crystal, symmetry, functional, result
orthorhombic potassium protactinium sulfide (KPa₂S₅), "Immm, No. 71", hybrid DFT (HSE06), computed band gap E_g 0.83 eV
trigonal AlPO₄(10-10)/trigonal GeO₂(10-10), -, r2SCAN+rVV10 with HSE06 band edges, ΔE_v (film relative to the substrate) 0.50 eV; ΔE_c (film relative to the substrate) 2.91 eV